DFT results

optB88-vdW run on orthorhombic platinum silicide, Ga incorporated on the Si sublattice (Ga_Si), doped with 25% gallium finished: density of states within about 0.4 eV of the Fermi level = 0.215 states/eV per atom
r2SCAN run on ruthenium metal [Fm-3m] finished: density of states within about 0.4 eV of the Fermi level = 1.000 states/eV per atom
PBEsol run on Zr3CN2 [P-3m1] finished: density of states within about 0.4 eV of the Fermi level = 0.283 states/eV per atom
PBEsol run on Mn2NH [R-3m], neutral H vacancy defect (Vac_H), 28-atom supercell finished: density of states within about 0.4 eV of the Fermi level = 0.599 states/eV per atom, spin polarisation near the Fermi level = -5.49 %, net spin moment of the cell = 25.76 μB, largest spin moment on one atom = 1.912 μB
LDA run on hexagonal Pd2Ge [P-62m] finished: density of states within about 0.4 eV of the Fermi level = 0.224 states/eV per atom
LDA run on dizirconium silicide [I4/mcm], Hf incorporated on the Zr sublattice (Hf_Zr), on 1 of 16 sublattice sites finished: density of states within about 0.4 eV of the Fermi level = 0.570 states/eV per atom
LDA run on LaYCu2Sb4 [P4mm] finished: density of states within about 0.4 eV of the Fermi level = 0.277 states/eV per atom
PBE run on orthorhombic TiNiSi [Pnma], Ga incorporated on the Si sublattice (Ga_Si), doped with 25% gallium finished: density of states within about 0.4 eV of the Fermi level = 0.631 states/eV per atom
PBEsol run on Mg3Pt2Al [Fd-3m], neutral Al vacancy, 24-atom cell finished: density of states within about 0.4 eV of the Fermi level = 0.390 states/eV per atom
PBE+D3(BJ) run on ordered TaWSe3.5Te0.5 [P1], I incorporated on the Se sublattice (I_Se) (site 6 of 7), on 1 of 14 sublattice sites finished: density of states within about 0.4 eV of the Fermi level = 0.394 states/eV per atom
PBEsol run on TiPdZn2 [P4/mmm], In substituting for Zn, 6.25% In finished: density of states within about 0.4 eV of the Fermi level = 0.750 states/eV per atom
PBE run on BaSn5 [P6/mmm], Ge incorporated on the Sn sublattice (Ge_Sn) (4-fold site), doped with 6.67% germanium finished: density of states within about 0.4 eV of the Fermi level = 0.482 states/eV per atom
PBEsol run on C1b NiMnSb finished: density of states within about 0.4 eV of the Fermi level = 0.304 states/eV per atom, spin polarisation near the Fermi level = 65.78 %, largest spin moment on one atom = 3.618 μB [measured: ordered moment = 3.85 μB (half-Heusler, for Mn, spin moment only, XMCD sum rules)]
rev-vdW-DF2 run on Ta3Ge5Si [C2], Nb incorporated on the Ta sublattice (Nb_Ta) (next to 7 Ge and 3 Si), on 1 of 9 sublattice sites finished: density of states within about 0.4 eV of the Fermi level = 0.317 states/eV per atom
r²SCAN+rVV10 run on Mo5B2Si [I4/mcm], Cr incorporated on the Mo sublattice (Cr_Mo) (4-fold site), doped with 10% chromium finished: density of states within about 0.4 eV of the Fermi level = 0.623 states/eV per atom
LDA run on Al4Zr2C5 [R-3m], Cd incorporated on the Al sublattice (Cd_Al) (site 2 of 2), doped with 25% cadmium finished: density of states within about 0.4 eV of the Fermi level = 0.318 states/eV per atom
PBEsol run on Nb2W3 [I4/mmm], neutral W vacancy (next to 4 Nb and 4 W), 25-atom cell finished: density of states within about 0.4 eV of the Fermi level = 0.669 states/eV per atom
PBE run on NiRu3Si8 [Pm-3m] (remark: doubtful) finished: density of states within about 0.4 eV of the Fermi level = 0.476 states/eV per atom
TPSS run on HfNbC2 [P4/mmm] finished: density of states within about 0.4 eV of the Fermi level = 0.278 states/eV per atom
PBEsol run on HfTlAlBi2 [P-4m2] finished: density of states within about 0.4 eV of the Fermi level = 0.641 states/eV per atom
r2SCAN run on VNbCN [P3m1], neutral Nb vacancy, under -1.5% of biaxial strain in the (0001) plane, 36-atom cell finished: density of states within about 0.4 eV of the Fermi level = 0.422 states/eV per atom
TPSS run on Ba2Pd4BiAs3 [I4mm] finished: density of states within about 0.4 eV of the Fermi level = 0.574 states/eV per atom
PBE run on ordered V3Ge0.5Si0.5 [Pm-3], neutral Si-on-Ge antisite defect (Si_Ge), 32-atom supercell (remark: doubtful) finished: density of states within about 0.4 eV of the Fermi level = 1.144 states/eV per atom, spin polarisation near the Fermi level = -4.24 %, net spin moment of the cell = 1.767 μB
PBEsol run on ordered W0.4Mo0.6N [P-6m2], Hf incorporated on the W sublattice (Hf_W), doped with 12.5% hafnium finished: density of states within about 0.4 eV of the Fermi level = 0.503 states/eV per atom